Compound, Symmetry, System, Theory, Remark, Result
hydrogen interstitial (H_i) in amorphous In-Si oxide with In:Si = 5:1, -, mean value over the sites, hybrid DFT (HSE06), "a learned potential made the glass; probably too shallow; leaves out levels buried in the valence band, so may be too shallow", "occupied Kohn-Sham level of H relative to the CBM, charge state -1 -1.99 eV"
O_i near the a-Al2O3/a-In3GaZn2O8 interface, -, "depth 1.5 Å in a-Al2O3 from interface 2, 2 O bonds at charge +2, 2 Al + 1 Ga bonds at charge -2, Fermi level at the a-In3GaZn2O8 valence-band maximum, referenced to O2 molecules", DFT (r2SCAN), one site in one model; not checked against measurements, ΔHf (q = 0) 0.89 eV
F at the Σ5 (310)[001] symmetric tilt grain boundary in fcc Au, -, one solute atom per 0.54 nm², DFT (r2SCAN), not checked against measurements, "FS segregation energy with the solute in its most stable site on either fracture surface, substitutional site in bulk Au as zero (negative = bound) -1.15 eV"
amorphous phase of In-Ga-Zn-O with 3:1:1 cation stoichiometry, -, "In atom (bonded to 5 O; to 6 O without the defect; 2.99 Å from the defect) at interstitial H (charge -1; as a hydroxyl; nearest metals Zn at 2.3 Å, In at 2.5 Å, Zn at 2.5 Å, In at 2.7 Å and In at 3.0 Å)", HSE06 on r2SCAN geometries, "such values missed their lab check, which had only other elements; a learned potential made the glass; metals trap two of the electrons, and in HSE06 such forms are almost never as stable as charge +1", C_Q(¹¹⁵In) 197 MHz
elementary step RuCl2(CO)3* → RuCl2(CO)2* + CO* over Ru(0001) in the presence of 3.9 preadsorbed CH3 species per nm², -, surface cell area 1.02 nm², RPBE//rev-vdW-DF2, -, "ETS relative to the gas-phase reactant -1.57 eV; change in transition-state energy from the clean surface, with both energies relative to the gas 0.93 eV"
AlEt3 adsorbed on bare AlN(10-10), -, associative (non-dissociative) adsorption at 1.08 nm⁻², r2SCAN+rVV10, "partly dissociated, with a bond stretched by over 18%; at best metastable, as a reacted form is lower in r2SCAN+rVV10", energy cost of deforming the surface to its adsorbed geometry 0.64 eV; adsorbate preparation energy 2.19 eV; adsorbate-surface interaction energy E_int at the adsorbed geometry -6.34 eV; non-local dispersion part of the adsorption energy -0.67 eV
alpha-quartz GeO2, -, platinum-for-germanium substitution (Pt_Ge), DFT (r2SCAN), the spin is unsure, unpaired-electron count n_unp at a net charge of +3 1; unpaired-electron count n_unp at a net charge of 0 2; unpaired-electron count n_unp at a net charge of -1 1; unpaired-electron count n_unp at a net charge of -2 0.0; unpaired-electron count n_unp at a net charge of -3 1; μ_Pt in the PAW sphere at defect charge state q = +3 0.35 μ_B
aqueous-phase Si–N bond scission in the SiCN cluster model Si(CH2SiH3)(OH)2-NHSiH3 by HF in the presence of H3PO4, -, associative route in 1 M pre-associated etchant with 3 extra explicit solvent waters, ωB97M-V/C-PCM//B3LYP-D4, this method missed its lab check; ωB97M-V's Si-N barriers are far below those from measured etch rates, Gibbs free energy barrier at 25 °C (largest rise from the reactants or any preceding minimum) 52.9 kJ mol⁻¹; per-bond log10 TST rate (rate in s⁻¹) for 1 M preassociated etchant at T = 25 °C 3.5
amorphous In-Ga-Zn oxide (In:Ga:Zn = 2:1:2), -, "O atom (neighbours Ga at 1.88 Å (which has 4 O), Zn at 1.92 Å (3 O), In at 2.06 Å (4 O); 2.83 Å from the defect) at an O vacancy (charge +2; the missing O was bonded to 2 In and 1 Zn; nearest metals In at 2.2 Å, In at 2.3 Å, Zn at 2.5 Å, Zn at 2.9 Å and Ga at 3.5 Å), 1 eV broadening, energy scale calibrated to ZnO's measured peak", r2SCAN with half a core hole, such values missed their lab check; a learned potential made the glass, "O K-edge onset energy (σ = 0.25 Mb) 531.60 eV; E_centroid (O K-edge XAS, 528–548 eV) 538.52 eV; O K-edge XAS peak position (1st of 2 peaks) 537.0 eV; energy of the 2nd of 2 peaks in the O K-edge XANES 545.4 eV"
zinc-blende GaP, F-43m, "Li on Ga's site, charge -2, atom: P with 3 Ga at 2.31 Å and 1 Li at 2.35 Å, 2.3 Å from the defect", DFT (r2SCAN), -, QTAIM atomic charge of P in the ground state -0.89 e; shift in the QTAIM atomic charge of P from its value in the defect-free crystal -0.09 e
"h-BN monolayer, free-standing, with a 21.8° tilt grain boundary of 5- and 7-membered rings with like-atom N-N bonds, and one Hf atom", -, "as adsorbed, incident from above, supercell with 96 atoms in the sheet", r2SCAN+rVV10, "the cell has a second, opposite boundary", highest occupied molecular orbital (HOMO) energy with respect to the vacuum on the atom's side of the sheet -3.74 eV; energy of the lowest unoccupied state referenced to the atom-side vacuum level -2.42 eV
sublimation Ga2(C11H23NO3)2(Me)2(s) → Ga2(C11H23NO3)2(Me)2(g) (C11H23NO3 has SMILES COCCN(CC(C)(C)[O-])CC(C)(C)[O-]), -, "molecular solid of P-1 symmetry, primitive cell containing 1 formula unit, packing assumed from the corresponding aluminum compound", rev-vdW-DF2, this method missed its lab check on differences between like compounds; this functional's sublimation energies depend on the pseudopotentials, magnitude of the static lattice energy (vibrations neglected) 195.5 kJ mol⁻¹; heat of sublimation at 298 K 188.6 kJ mol⁻¹; negative of the intermolecular contribution to the lattice energy (−U_inter) 204.2 kJ mol⁻¹; intramolecular energy change on going from the crystal conformation to the relaxed gas-phase conformation -8.7 kJ mol⁻¹
cubic MgO, No. 225, "mercury-for-magnesium substitution (Hg_Mg), net spin moment: 1 μB for charge +1, 0 μB for charge 0", HISS, such values missed their lab check, "vertical emission energy for radiative capture of an electron by the defect in charge state +1 5.09 eV; vertical optical ionization energy, electron to the conduction band, initial charge state 0 7.49 eV; vertical emission energy for radiative hole capture at charge state 0 0.32 eV; vertical optical ionization energy, hole to the valence band, initial charge state +1 2.72 eV"
intermediate in the aqueous cleavage of the Si-O bond of Si(C6H5)(OH)2-OSiH3 (a cluster model of a low-k film or a silane's monolayer) by OH⁻, -, "3 further explicit waters, etchant at 1 mol/L, associative path; at this point: adduct", B3LYP-D4/C-PCM, -, Si–O distance to the leaving group 1.815 Å
reaction SiH3Cl* → SiH2Cl* + H* on Si-terminated tetragonal MoSi2(112) precovered with 4.0 PF3 per nm², -, surface cell area 1.24 nm², rev-vdW-DF2, this method missed its lab check on clean surfaces' barriers; an adsorbed state may be short-lived; the layer has a lower arrangement that the search missed; the search may have missed a lower arrangement of the layer, activation energy from the adsorbed reactant 0.50 eV
amorphous In-Ga oxide (In:Ga = 3:1), -, "O atom (neighbours In at 2.06 Å (which has 5 O), In at 2.09 Å (4 O), In at 2.14 Å (6 O); 3.53 Å from the defect) at an O vacancy (charge +2; the missing O was bonded to 3 In; nearest metals In at 2.5 Å, In at 2.6 Å, In at 2.9 Å, Ga at 3.1 Å and In at 3.2 Å)", r2SCAN with half a core hole, such values missed their lab check; a learned potential made the glass; includes a lasting rearrangement of the glass, change in oxygen K-edge X-ray absorption onset energy from that of the same atom without the defect -0.41 eV; shift in the center of gravity of the O K-edge absorption relative to the same atom without the defect -0.12 eV
amorphous indium zinc oxide with an atomic In:Zn ratio of 5:1, -, "O atom (neighbours In at 2.14 Å (which has 4 O), In at 2.21 Å (6 O), Zn at 2.28 Å (4 O), In at 2.33 Å (5 O)), defect-free, quenched sample 7, rearranged to a lower-energy structure, broadened by 1 eV, energy axis aligned to the experimental ZnO peak", r2SCAN with half a core hole, not checked against measurements; a learned potential made the glass, "cross section at the 1st of 3 maxima in the O K-edge NEXAFS spectrum 1.18 Mb; O K-edge XANES peak height (absolute cross section, 2nd of 3 peaks) 0.88 Mb; O K-edge absorption cross section at the 3rd of 3 peaks 0.58 Mb"
gas-phase abstraction ScCp2Cl + H → ScCp2 + HCl, -, -, transition-state theory with Eckart tunneling on PBE0-D3(BJ)//ωB97X-D3(BJ), not checked against measurements, log10(k∞/cm³ molecule⁻¹ s⁻¹) at 100 °C -15.2; log10(k∞/cm³ molecule⁻¹ s⁻¹) at 200 °C -14.0; log10(k∞/cm³ molecule⁻¹ s⁻¹) at 300 °C -13.3; log10(k∞/cm³ molecule⁻¹ s⁻¹) at 400 °C -12.9
monoclinic HfO2, No. 14, "lanthanum-for-hafnium substitution adjacent to hydrogen at an interstitial site (La_Hf–H_i), charge 0, C1 symmetry, local vibrational mode: the 2nd highest of 2, a bend or wag of H across its bond to O", PBEsol at r2SCAN's lattice, -, ω_harm 921 1/cm
gaseous GeH2(SiH3), -, name: dihydrido(silyl)germanium, binary-encounter-Bethe (BEB) theory on G0W0 levels//ωB97X-D3(BJ), this method missed its lab check, total electron ionization (EI) cross-section maximum 9.68 Å²
α-quartz SiO2, No. 154, "hafnium-for-silicon substitution adjacent to a tin-for-silicon substitution (Hf_Si–Sn_Si), charge -1, spin 1/2, about C1 symmetry, nucleus: O with 1 Si at 1.59 Å and 1 Sn at 2.06 Å, 2.06 Å from the atom with the most spin", r2SCAN on HSE06 geometries, "a lower, rearranged state exists; in a test radical the isotropic part was over 25% off the all-electron value", ¹⁷O hyperfine coupling (Axx + Ayy + Azz)/3 -102 MHz; ¹⁷O dipolar hyperfine coupling T (A∥ = a_iso + 2T) -28.9 MHz
wet-etch step in which HF and H3O⁺ in water jointly break the In-O bond of the In2O3 cluster model InCl2(H2O)-OIn(OH)2(H2O), -, "3 extra explicit H2O, [etchant] = 1 M (pre-associated), not the lowest path found, metal first coordinates the incoming group", PBE0-D3(BJ)/SMD//B3LYP-D4, "this method missed its lab check; rough, as a constrained structure stands in for a saddle; a structure keeps a stray imaginary mode; the metal has fewer neighbors than in many solids, so may react far more easily than its film; the metal may hold too few waters; ωB97M-V's barriers on metals are below measured ones; forms with a further bridge, which can be much lower, were left out", Gibbs free energy barrier at 25 °C (largest rise from the reactants or any preceding minimum) 36.6 kJ mol⁻¹
amorphous phase of In-Ga-Zn-O with 1:2:1 cation stoichiometry, -, "In atom (neighbours O at 2.14, 2.15, 2.19 and 2.25 Å; H at 1.76 Å; nearest metal Ga at 3.22 Å; 1.76 Å from the defect) at an O vacancy holding one H (charge -1; as H on metal; the missing O was bonded to 1 In, 1 Ga and 1 Zn; nearest metals Zn at 1.7 Å, Ga at 1.9 Å, In at 2.6 Å, Ga at 3.0 Å and Ga at 3.4 Å)", HSE06 ΔSCF on r2SCAN geometries, "not checked against measurements; a learned potential made the glass; it may ionize in a larger cell; metals trap two of the electrons, and in HSE06 such forms are almost never as stable as charge +1; without the cell's charged background, about 0.2 eV higher per unit of positive charge", In 3d binding energy relative to the average for indium in the defect-free film -0.15 eV
bare Rh(111), -, "band of the in-plane vibration of H bonded to three Rh (the lower in wavenumber of 2 such; 2 modes per cell) at the reacting site after the step H2 → H* + H* (H2 dissociates at a bond to H), 1.0 nm² cell", r2SCAN+rVV10, such values missed their lab check in r2SCAN+rVV10; the product may have lower forms, harmonic vibrational frequency of the band's lowest mode 736 1/cm; max. harmonic freq. in the band 751 1/cm
isolated slab with 6 metal-atom layers built from bulk ferroelectric Pca21 ZrO2 in the (001) orientation, -, "P ∥ c, 1×2 supercell of area 53 Å², 2 OH⁻/H⁺ adsorbate pairs on the +/− polar faces, 2 Gd on Zr sites plus 1 V_O, dopants in the first cation layer at the − face", LDA on r2SCAN+rVV10 geometries, not checked against measurements; includes a lasting rearrangement of the host, energy to dissolve cubic bixbyite Gd2O3 in the host and precipitate monoclinic ZrO2 -0.474 eV per Gd
SiBrCH3* → CH3* + SiBr* on Si-terminated Mo5Si3(110), -, -, harmonic transition-state theory on optB88-vdW//rev-vdW-DF2, the same calculation in rev-vdW-DF2 missed its lab check on barriers, "lg(k_fwd/s⁻¹) at 200 °C -4.2; lg(k_fwd/s⁻¹) at 300 °C -1.2; lg(k_fwd/s⁻¹) at 400 °C 0.9; log10 of the reverse rate constant in s⁻¹ at 300 °C, per site at unit coverages 2.3"
SiH3N(CH3)2 adsorbed on Si-terminated IrSi(011) (axes b < a < c) precovered with 3.8 N(CH3)2 per nm², -, surface cell area 1.57 nm², optB88-vdW//rev-vdW-DF2, "the same calculation in rev-vdW-DF2 missed its lab check on clean surfaces; the layer rearranges into a higher form than its reference, and a lower one may exist; it may split as it lands; a pose with a barely broken bond is lower; an adsorbed state may be short-lived", adsorption energy penalty vs. the clean surface (positive = weaker binding) 0.87 eV
rhombohedral LaAlO3, R-3c, "Ca on La's site next to Si on Al's site, charge 0, C1 symmetry, atom: the defect's Si, with 6 O as neighbours", PBEsol at r2SCAN's lattice, -, Einstein wavenumber ν̃_E in the stiffest direction with the remaining atoms held fixed 481 1/cm
interstitial H in amorphous In-Sn-Zn oxide (In:Sn:Zn = 1:1:1), -, "150-atom sample no. 3, Fermi level at the conduction band minimum, against ½H2", DD-PBE0, a learned potential made the glass; not checked against measurements, "ΔEf of the most stable configuration among the sites, q = +1 -0.95 eV; energy of formation at the most favourable site (charge -1, only the hydride included at -1) 0.65 eV"
hexagonal NbSi2, No. 180, "Na in solid solution, chemical-potential range limited by precipitation of the pure elements or by vacancies forming spontaneously, without other compounds as competing phases", RPBE on r2SCAN geometries, the same calculation in r2SCAN missed its lab check, "equilibrium activation energy for diffusion by the Si vacancy mechanism, relative to its most stable site (Nb-rich limit) 2.21 eV; equilibrium Ea for Si-vacancy-assisted diffusion from the ground-state site, Si-rich 3.74 eV"
cubic AlMo3, No. 223, "vacancy-assisted lithium migration, at a Mo lattice site with a paired Mo vacancy, rich limits bounded by the pure elements or by spontaneously forming vacancies, no competing compounds included", optB86b-vdW on r2SCAN geometries, the same calculation in r2SCAN missed its lab check; an upper bound; diffusion in real samples may be far faster, Q with thermal equilibrium vacancies (Mo-rich limit) 5.74 eV; Q with thermal equilibrium vacancies (Al-rich limit) 5.44 eV
V_O near the interface of amorphous Al2O3 deposited on monolayer MoS2, -, "3.7 Å deep in amorphous Al2O3 from interface 1, site coordinated to 3 Al, EF = 0 measured from the VBM of 1L MoS2, molecular O2 reference", HSE06+D3(BJ), one site in one model; not converged with the cell's size; not checked against measurements, ΔHf (q = +1) 4.36 eV